clean TiN(100), reaction BuSH → SBu* + H* (by S-H scission, with the H going to the surface's N; BuSH = butanethiol), A = 1.16 nm² per cell by r2SCAN+rVV10 → length of the H-N bond created by the reaction, measured in the product 1.05 Å